First-principles data

clean Si(001)-(2×1) under +1.5% biaxial strain, reaction Ge2H6(g) → GeH3* + GeH3* (dissociative adsorption; the two halves go to facing atoms of two dimer rows) at whichever two nearby dimer atoms give the lowest path (bare Si and bare Si), periodic surface cell, 2.44 nm² | r²SCAN+rVV10 | ZPE contribution to the surface reaction barrier E_a, referenced to the adsorbed reactant 0.02 eV | ZPE correction to the adsorption energy of the unreacted adsorbed state -0.02 eV
otherwise clean GaAs(001)-β2(2×4) surface, reaction AsH3(g) + Cl* → AsH2* + HCl(g) (exchange with a surface group; the molecule's H atom bonds to the surface group's Cl atom, and the rest of the molecule stays on the surface) at a surface Ga atom at the trench's edge, H adsorbed on a neighbouring As atom, 2.55 nm² slab cell | r²SCAN+rVV10 | ZPE contribution to the surface reaction barrier E_a, referenced to the adsorbed reactant -0.06 eV | zero-point energy correction to the transition-state energy relative to the separated reactants 0.00 eV | ZPE correction to the adsorption energy of the unreacted adsorbed state 0.06 eV | ΔZPE of reaction (separated reactants → separated products) -0.02 eV
H/Ge(100)-(2×1) with H-Ge-Ge-H dimers, etch step (*Ge)2(*GeH)GeBr + HBr(g) → (*Ge)2GeBr2 + *GeH2 (HBr breaking the Ge-Ge dimer bond), supercell cross-section 1.28 nm² | r²SCAN+rVV10 | zero-point contribution to the activation barrier measured from the adsorbed reactant -0.07 eV | ZPE correction to the transition-state energy relative to the separated reactants -0.04 eV | zero-point energy correction to the adsorption energy prior to reaction 0.03 eV | ΔZPE_rxn (separated reactants → product) 0.05 eV
(101)-oriented alpha-cristobalite SiO2 with a silanol number of 4.9 OH/nm2 (all single silanols), reaction Al-O-H* + LaCp3 → Al-O-La(C5H5)2* + CpH (next cycle's ligand exchange; following O-H* + AlMe3 → O-AlMe2* + CH4 and then O-AlMe2* + H2O → O-AlMe(OH)* + CH4 and then O-AlMe(OH)* + H2O → O-Al(OH)2* + CH4; the grafted Al is bonded to one O and one OH of the surface), slab area 1.63 nm² per cell | r²SCAN+rVV10 (remark: the reference surface relaxed to a lower form; the starting fragment isn't quite the equation's) | zero-point vibrational energy (ZPVE) correction to the barrier from the adsorbed state -0.14 eV | zero-point energy correction to the transition-state energy relative to the separated reactants -0.14 eV | ZPE correction to the pre-reaction adsorption energy 0.00 eV | ΔZPE (separated reactants → separated products) -0.05 eV
adsorbate-free anatase TiO2(001), etch step CF3I(g) → CF3 (on 1 O and 1 Ti) + I (on 1 Ti), with the surface's Ti-O parted (CF3I breaking its C-I bond), 1.28 nm^2 surface supercell | r²SCAN+rVV10 (remark: the surface is metastable, as it has a lower form) | zero-point energy contribution to the activation energy from the adsorbed state -0.02 eV | zero-point energy correction to the transition-state energy, relative to the separated reactants 0.00 eV | ZPE correction to the adsorption energy before reaction 0.02 eV | ΔE_ZPE for the reaction, from isolated reactants to product 0.07 eV
bare monoclinic HfO2(-111), reaction MgCp2 → Mg(C5H5)* + C5H5* (dissociative adsorption), 1.31 nm² cell | r²SCAN+rVV10 | zero-point vibrational energy (ZPVE) correction to the barrier from the adsorbed state -0.02 eV | zero-point energy correction to the transition-state energy relative to the separated reactants -0.01 eV | ZPE correction to the pre-reaction adsorption energy 0.01 eV | ZPE contribution to the product energy relative to the separated reactants -0.01 eV
otherwise H-saturated 4H-SiC(000-1), reaction SiF4(g) → SiF3* + F* (dissociative adsorption) at two neighbouring top atoms (bare C and bare C), periodic surface cell, 0.98 nm² | r²SCAN+rVV10 (remark: its electronic state is in doubt) | ZPE contribution to the surface reaction barrier E_a, referenced to the adsorbed reactant -0.03 eV | zero-point energy correction to the transition-state energy relative to the separated reactants -0.02 eV
fluorinated alpha-Al2O3(0001), 10.2 F/nm², ligand transfer F* + CCl4 → Cl* + CFCl3, which hands Cl to a top Al atom (originally bonded to 2 O and 2 F), 1.37 nm^2 surface supercell | r²SCAN+rVV10 (remark: the starting site has a lower form) | zero-point energy contribution to the activation energy from the adsorbed state -0.02 eV | zero-point energy correction to the transition-state energy, relative to the separated reactants 0.00 eV | ZPE correction to the adsorption energy before reaction 0.02 eV | ΔZPE of reaction (separated reactants → separated products) 0.02 eV
clean GaN(10-10) with one Sc atom substituted at the nearest same-type surface site not bonded to the reaction site, reaction Ga(CH3)3(g) → Ga(CH3)2* + CH3* (dissociative adsorption; Ga(CH3)2 goes to the N atom and CH3 to the Ga atom) at two bonded surface atoms (bare Ga and bare N), periodic surface cell, 1.32 nm² | r²SCAN+rVV10 | ZPE contribution to the surface reaction barrier E_a, referenced to the adsorbed reactant 0.00 eV | zero-point energy correction to the transition-state energy relative to the separated reactants 0.05 eV | ZPE correction to the adsorption energy of the unreacted adsorbed state 0.05 eV | change in zero-point energy from the separated reactants to the product 0.06 eV